Calculations on In₂GaAlO₄ (P-3m1) with MACE-MPA-0 (machine-learned potential) yield a min. optical phonon freq. at Γ (imag. as negative) of 43.00 cm^-1.
With Stillinger-Weber (force field), we obtain for wurtzite HgTe (P6₃mc) (under biaxial strain of +1.2% in the (11-20) plane) a min. optical phonon freq. at Γ (imag. as negative) of 37.62 cm^-1.